germanium, substitutional platinum, at the measured lattice, charge -1, spin 1/2, about Cs symmetry, nucleus: Ge with 4 Ge at 2.44 to 2.45 Å, 4.02 Å from the atom with the most spin, mean of 2 alike by PBEsol on HSE06 geometries (remark: not a gapped ground state in this method; sensitive to the k-mesh; rough, as it's sensitive to the k-mesh; the isotropic part lacks core polarization) -> isotropic component of the germanium-73 hyperfine tensor -10.9 MHz, anisotropic ⁷³Ge hyperfine coupling constant b (A∥ = a + 2b) -1.03 MHz